First-principles data

An O atom (in C6H18N3O3Zr; bonded to 2 O) of the adsorbed product of the step O-Zr(NMe2)3* + O3 → O-Zr(NMe2)2(NMeCH2-OOOH)* (earlier: Zr(NMe2)4 binds at O-H and loses NMe2 as HNMe2) on hydroxylated monoclinic ZrO2(-111), with 4.5 bridging OH per nm² (coverage 0.75 per nm²) was studied in r2SCAN on r2SCAN+rVV10 geometries (remark: the product may have lower forms; less sure, as electrons probably drifted into a level that the hole pulls down), where its O Bader charge (core-hole state, incl. hole charge) equals 0.00 e and its ΔN_Bader of the adsorbate (core-hole state minus ground state, overestimates charge transfer) equals 0.24.

Within HSE06 ΔSCF on r2SCAN+rVV10 geometries, a C atom (in C12H34N4Zr; bonded to 3 H and C; 5.1 Å above the adsorbate-free surface's top heavy atom) of reacted Zr(NEtMe)4 (turned into C12H34N4Zr (with H2 from the slab, on O)) on amorphous SiO2 with 4.1 OH per nm² (coverage 0.69 per nm²) (remark: not checked against measurements; one small patch, and a learned potential made the glass; the surface is metastable, as it has a lower form; other products may be lower) is found to have a core-level C 1s binding-energy shift (relative to C bonded to 3 H and C in gaseous Zr(NEtMe)4) of 1.32 eV.

the electron-induced breakup of a free Ti(O)H2 molecule into structurally rearranged TiH2⁺, a neutral oxygen atom and 2 outgoing electrons was studied in B2GP-PLYP-D3(BJ)//ωB97X-D3(BJ) (remark: not checked against measurements), where its thermodynamic threshold (T = 0 K) equals 14.04 eV.

Within r2SCAN meta-GGA, a Ga atom (bonded to 4 O; 3.96 Å from the defect) at an O vacancy (charge 0; the missing O was bonded to 3 In and 1 Zn; nearest metals Zn at 1.7 Å, In at 1.8 Å, In at 2.6 Å, In at 3.1 Å and In at 3.3 Å) in amorphous InGaZnO4 quenched at 3 K/ps (remark: such values missed their lab check; a learned potential made the glass) is found to have a ⁷¹Ga quadrupole coupling C_Q (eQV_zz/h) of -14.1 MHz and a quadrupolar asymmetry parameter η_Q of 0.74.

gaseous Be(OH) (name: hydroxoberyllium) was studied in CCSD(T)//ωB97X-D3(BJ) (remark: not checked against measurements), where its vertical ionization energy equals 8.38 eV, its first adiabatic ionization energy equals 8.20 eV, its vertical electron affinity equals 0.77 eV, its adiabatic electron affinity E_ea equals 0.85 eV and its first VDE of the corresponding monoanion equals 0.94 eV.

the reaction SiH2OC(CH3)(CHC(CH3)(O))* → acac* + SiH2* on Ru(10-15) (acac: acetylacetonate) was studied in harmonic transition-state theory on optB88-vdW//rev-vdW-DF2 (remark: the same calculation in rev-vdW-DF2 missed its lab check on barriers; only an estimate, as no saddle converged), where its lg(k_fwd/s⁻¹) at 200 °C equals 10.2, its lg(k_fwd/s⁻¹) at 300 °C equals 10.7, its lg(k_fwd/s⁻¹) at 400 °C equals 11.1 and its log10(k_rev/s⁻¹) at 300 °C, per site at unit coverages equals 8.6.

Within rev-vdW-DF2, Si-terminated TiSi(210) (lattice constants b < c < a) with adsorbed CCC is found to have a net QTAIM charge on the adsorbate of -2.32 e, a ΔΦ_ads at an area of 0.97 nm² per adsorbate of 0.17 eV and a maximum harmonic vibrational wavenumber of the adsorbate of 1569 cm⁻¹.

LiGa (Fd-3m, no. 227) (after r2SCAN structural relaxation) was studied in r2SCAN meta-GGA, where its average Fermi velocity equals 6.87 ×10⁵ m/s.

The reaction [C2H3O2]* + Hf(OtBu)4 → OtBu* + [C2H3O2]Hf(OtBu)3 (Hf(OtBu)4 = tetrakis(tert-butoxo)hafnium) at a full inhibitor layer of acetic acid (bound by AcOH + NH2* → C2H3O2* + NH3; 4.3 per nm²) on non-crystalline Si3N4 with 4.3 surface NH2 and 4.3 surface NH per square nanometer (A = 1.16 nm² per cell) was studied in HSE06-D3(BJ)//r2SCAN+rVV10 (remark: not checked against measurements; a higher saddle may lie on the way; crowded by its periodic images; from a constrained structure, not a true saddle; its edge-sharing tetrahedra may be unusually reactive; one patch of a glass that a learned potential made; the slab has a lower form), where its activation barrier from the adsorbed state equals 3.03 eV.

the Ta-terminated rock-salt TaN(111) / C11b MoSi2(110) junction (sequence from the lowest layer up, 7:3 near-coincidence of surface cells, strains within 2.6%, 19° rotation between one crystal's close-packed rows and the next's) was studied in PBEsol + Landauer transport (remark: the same calculation in r2SCAN missed its lab check on sharp joins of pure metals; an idealized interface; may not be converged; sensitive to the cell, as the crystal has few channels), where its specific resistance equals 8.55 fΩ m², its ⟨R⟩ for electrons incident from the bottom TaN equals 95.3 %, its mean reflection probability, electrons incident from upper MoSi2 equals 37.8 % and its Landauer G/A equals 0.07784 ×10¹⁵ S/m².

Within PBE0-D3(BJ), the gas-phase reaction SbH2(iBu) → SbH3 + Me2C=CH2 (remark: not checked against measurements) is found to have a ΔH‡ (298 K), one step of 227.5 kJ mol⁻¹ and a S_TS − S_reactants at 298 K and 1 bar, single step of 0 J/(mol K).

an interstitial N2 in amorphous InGaZnO_x (In:Ga:Zn = 5:1:3) (at a site beside a void where it rests at charge 0 as an N2 molecule, with N bonded to In at 2.63 Å, and N bonded to Zn at 2.14 Å, Fermi level at the conduction band minimum, against N2 gas) was studied in DD-PBE0 (remark: a learned potential made the glass; not checked against measurements; without dispersion; one site in one model), where its energy required to form the defect in charge state 0 equals 2.14 eV.